Computed values

PBEsol predicts that Sc2NiZn3 (R-3m) has a density of states within about 0.2 eV of the Fermi level of 0.724 states/eV per atom, a shear modulus (Hill average) of 54.23 GPa, a Young's modulus (Hill average) of 139.3 GPa, an elastic constant C11 of 173.6 GPa, an elastic constant C12 of 80.93 GPa and an elastic constant C13 of 67.07 GPa.
TASK gives ScNaS2 (R-3m) (on the lattice of ScCuS2) a calculated band gap of 3.29 eV.
v2-sregTM gives FeRh4 (I4/m) (remark: not the ground state) a magnetic moment of 0.73 μB/atom.
PET-OMat-S (machine-learned potential) predicts that AuNi4Hf (F-43m) has a bulk modulus of 191 GPa.
PBEsol predicts that Zn7Se4S2Te (Cm) has a volume of 22.1 Å³/atom.
PET-MAD-S 1.6 (machine-learned potential) predicts that ZnCu2Hf (P4/mmm) has a volume of 14.9 Å³/atom.
r2SCAN gives Ni4Mg2AsP3 (Amm2) (under +3.6% shear between [100] and [001]) a calculated band gap of 0.00 eV.
r2SCAN gives Al2In2PAs3 (P3m1) (biaxial ε∥ = +2.4%, (10-10) plane) (remark: without LO-TO splitting) a highest zone-center phonon of 404 cm-1.
LDA gives magnesium metastannate (P2_1/m) (-2.4% uniaxial strain parallel to [010]) a volume of 12.7 Å³/atom.
LDA predicts that Fe2BaC2 (I4/mmm) (biaxial ε∥ = +3%, (001) plane) has a density of states within about 0.2 eV of the Fermi level of 0.485 states/eV per atom and a mean in-plane stress, positive in tension of 10.79 GPa.
HISS gives PbRb4P2 (R-3m) a volume of 42.0 Å³/atom.
vdW-DF-C09 predicts that CaMgSe2 (R-3m) (remark: without LO-TO splitting) has a highest zone-center phonon of 297 cm-1.
PET-MAD-S 1.6 (machine-learned potential) gives Au2HgSiTe4 (I-42m) a formation energy of -0.06 eV/atom.
MACE-MPA-0 (machine-learned potential) predicts that CuPtIr (P4/nmm) has a lowest optical phonon at the zone centre (negative if imaginary) of 67.93 cm⁻¹.
TASK gives ScZnCuSe3 (Cm) (remark: doubtful) a hole mass (harmonic mean over directions) of 1.136 m_e.
PBEsol predicts that TiHfGe2C4 (P3m1) has a volume of 13.2 Å³/atom.